compound	system	theory	remark	long-range migration enthalpy Em from the ground-state site, q = +1 [eV]
interstitial H in amorphous Sn-Zn oxide (Sn:Zn = 1:2)	154-atom sample no. 3	HSE06 (relaxed in HSE06)	a learned potential made the glass; the activation energy is too high, to judge by measurements on In-Ga-Zn oxides	1.28